{"formula": "F5 Mn3 O1", "sg": "P-1", "case": "under biaxial strain of +4.5% in the (001) plane, other dimensions fixed", "xc": "GGA-PBEsol", "remark": "not the ground state", "mean distance to the nearest neighbour [Å]": 2.036, "shortest distance from O to its first shell of neighbours [Å]": 1.921, "longest distance from O to its first shell of neighbours [Å]": 1.998}
{"formula": "Hf1 N1 Zr1", "sg": "Cmmm", "case": "under biaxial strain of -2.4% in the (100) plane, other dimensions fixed", "xc": "r2SCAN+rVV10", "remark": "doubtful: it includes the strain energy of another functional's geometry", "energy relative to the unstrained cell [meV/atom]": 47.37}